Calculated properties

We ran HSE on a substitutional molybdenum impurity at the silicon site ($\mathrm{Mo_{Si}}$) in 4H-SiC (4H polytype, quasi-cubic (k) Si site, charge +2) (remark: from a small supercell, whose images affect the defect strongly) and found that its distance from Mo to C (the 3 nearest C) is 1.94 Å, its stretching force constant between Mo and C (the 3 nearest C) is 16.6 eV/Å², its distance from Mo to C (the 4th nearest C) is 1.95 Å and its stretching force constant between Mo and C (the 4th nearest C) is 15.7 eV/Å².